Q: What does r2SCAN give for a neutral phosphorus vacancy in monoclinic BeSnPAs (space group Cc, no. 9) (32-atom cell)?
A: The largest displacement magnitude among host-lattice atoms is 0.505 Å.

Task: estimate the r2SCAN result for a neutral H interstitial in YbAgO2 (space group R-3m) (28-atom cell).
Answer: largest displacement magnitude among host-lattice atoms 0.777 Å

Q: What does r2SCAN give for a neutral Mo interstitial in Fr2MoOCl5 (space group I4mm) (36-atom cell)?
A: The largest displacement magnitude among host-lattice atoms is 0.986 Å.

Q: What does r2SCAN give for the neutral helium interstitial in trigonal KAgHfF$_6$ (space group P312, no. 149) (27-atom cell)?
A: The largest displacement magnitude among host-lattice atoms is 0.208 Å.

Q: What does r2SCAN give for a neutral calcium self-interstitial in orthorhombic Ca$_2$Ni$_2$GaC (space group Immm, no. 71) (24-atom cell)?
A: The largest displacement magnitude among host-lattice atoms is 1.072 Å.

Q: What does r2SCAN give for a neutral H interstitial in CuSbSnS4 (space group Imma) (28-atom cell)?
A: The largest displacement magnitude among host-lattice atoms is 0.244 Å.

Task: estimate the r2SCAN result for the neutral lithium interstitial in trigonal CsCrVCl$_6$ (space group P312, no. 149) (27-atom cell).
Answer: largest displacement magnitude among host-lattice atoms 0.132 Å

Task: estimate the r2SCAN result for the neutral helium interstitial in tetragonal Ag$_9$In$_2$Ga (space group P4/mmm, no. 123) (24-atom cell).
Answer: largest displacement magnitude among host-lattice atoms 0.627 Å

Task: estimate the r2SCAN result for a neutral oxygen vacancy (site 4 of 8) in monoclinic LaAlTa$_2$O$_8$ (space group Cm, no. 8) (48-atom cell).
Answer: largest displacement magnitude among host-lattice atoms 0.644 Å

Task: estimate the r2SCAN result for the neutral boron interstitial in tetragonal Co$_2$AuSe$_4$ (space group I4$_1$/amd, no. 141) (28-atom cell).
Answer: largest displacement magnitude among host-lattice atoms 1.431 Å

Task: estimate the HSE06 result for a neutral oxygen vacancy (next to 1 Fe) in orthorhombic ScBiFe$_2$O$_6$ (space group Amm2, no. 38) (30-atom cell) (remark: not the ground state).
Answer: largest displacement magnitude among host-lattice atoms 0.521 Å

Q: What does r2SCAN give for a neutral calcium self-interstitial in orthorhombic Ca$_3$SnSe$_4$ (space group Cmmm, no. 65) (32-atom cell)?
A: The largest displacement magnitude among host-lattice atoms is 1.267 Å.

Q: What does r2SCAN give for the neutral copper interstitial in trigonal CaMg$_2$S$_3$ (space group P-3m1, no. 164) (24-atom cell)?
A: The largest displacement magnitude among host-lattice atoms is 0.378 Å.

Q: What does r2SCAN give for the neutral nitrogen interstitial in cubic LaAg$_5$ (space group F-43m, no. 216) (24-atom cell)?
A: The largest displacement magnitude among host-lattice atoms is 0.498 Å.

Q: What does HSE06 give for a neutral titanium self-interstitial in monoclinic Hf$_2$TiGeO$_8$ (space group P2, no. 3) (36-atom cell)?
A: The largest displacement magnitude among host-lattice atoms is 1.001 Å.

Q: What does r2SCAN+rVV10 give for the neutral hydrogen interstitial in hexagonal WMo$_2$VTe$_8$ (space group P-6m2, no. 187) (36-atom cell)?
A: The largest displacement magnitude among host-lattice atoms is 0.112 Å.